Calculated properties

HgGa4Sb4Se in No. 8, tin dopant on an antimony site (site 4 of 4), 1-in-12 replacement; HSE06; substitution energy: 1.03 eV
Sr3CaFe4O12 in No. 38, potassium dopant on a strontium site (site 3 of 3), 1-in-6 replacement; PBEsol; substitution energy: 4.09 eV
Nb3Co8Pt in No. 156, hafnium dopant on a niobium site (next to 12 Co, 1 Nb and 3 Pt), 1-in-9 replacement; PET-OMat-S (machine-learned potential) (remark: not the ground state); substitution energy: -0.89 eV
RhCoZnGa in No. 216, indium dopant on a gallium site, 1-in-8 replacement; MACE-MPA-0 (machine-learned potential); substitution energy: 0.98 eV